Calculated properties

r²SCAN run on YAg16In15Se16S16 (C2), (10-1) surface finished: surface formation energy = 0.57 J/m2
r²SCAN run on ilmenite-type LiAsO3 (R-3) finished: theoretical density = 4.54 g/cm^3, energy relative to competing phases = -39 meV/atom, cohesion energy = 4.31 eV atom⁻¹ [lab value: LiAsO3 (C2/c): density = 3.66 g/cm³ (single crystal, pycnometry)]
r²SCAN+rVV10 run on USb2O6 (C2/m, no. 12) finished: E_f = -2.29 eV atom⁻¹
r²SCAN run on Mn3N (P6322), (11-21) surface (remark: on (11−21), next to Mn) finished: E_ads(dissociated H2, adjacent fragments, r2SCAN) = -0.93 eV
r²SCAN+rVV10 run on ordered Hf0.125Ti0.875N (Fm-3m, no. 225) finished: theoretical density = 6.68 g/cm^3, energy relative to competing phases = 19 meV/atom, cohesion energy = 6.97 eV atom⁻¹, D(E_F) = 0.43 per eV per atom
r²SCAN run on Ba3IrIn (Pnma, no. 62) finished: net magnetization = 0.00 μB per atom
r²SCAN run on YPd4Si2 (Pnma), (410) surface finished: surface formation energy = 1.28 J/m2
r²SCAN run on Zr2TiAl (Fm-3m) finished: net magnetization = 0.62 μB per atom